When the band of the antisymmetric C-H stretch of CH3 bonded to N (the lower in wavenumber of 2 such; one mode per cell) at the reacting site after the step O-H* + SiMe2(NMe2)2 → O-SiMe2(NMe2)* + HNMe2 on hydroxylated m-HfO2(-111) with 2.3 terminal and 2.3 bridging OH groups per nm² (1.3 nm² cell) is calculated with rev-vdW-DF2 (remark: not checked against measurements; the product may have lower forms), the infrared intensity (per cell, field normal to the surface) is 4.8 km/mol.